First-principles data

MnP-type IrSi (001) in Pnma, 9.4 Å film
functional: GGA-PBEsol
D(E) averaged from about 0.2 eV below to about 0.2 eV above EF: 0.492 states/eV per atom

tetragonal CuO (101) in P42/mmc, 12.6 Å film
functional: LDA
D(E) averaged from about 0.2 eV below to about 0.2 eV above EF: 0.617 states/eV per atom

rhombohedral SrSi2 (11-20) in R-3m, 3.9 Å film
functional: GGA-PBEsol
remark: doubtful
D(E) averaged from about 0.2 eV below to about 0.2 eV above EF: 0.307 states/eV per atom

orthorhombic CoPtNi in Imm2
functional: vdW-DF-cx
D(E) averaged from about 0.2 eV below to about 0.2 eV above EF: 0.998 states/eV per atom
mean carrier speed at the Fermi energy: 3.105 10⁵ m/s
DOS spin polarization near EF: -62.86 %
largest atomic spin magnetic moment: 1.804 μ_B

L12 TiPd3 (111) in Pm-3m, 6.7 Å film
functional: GGA-PBEsol
D(E) averaged from about 0.2 eV below to about 0.2 eV above EF: 0.482 states/eV per atom

AgNiIn in I4mm, (100) surface, 9.4 Å film
functional: GGA-PBEsol
D(E) averaged from about 0.2 eV below to about 0.2 eV above EF: 0.561 states/eV per atom

rhombohedral ZnSiTe3 in R3m, freestanding sheet, 3 layers
functional: WC
D(E) averaged from about 0.2 eV below to about 0.2 eV above EF: 0.466 states/eV per atom

orthorhombic TaWMo2 (010) in Cmm2, 11.4 Å film
functional: GGA-PBE
D(E) averaged from about 0.2 eV below to about 0.2 eV above EF: 0.734 states/eV per atom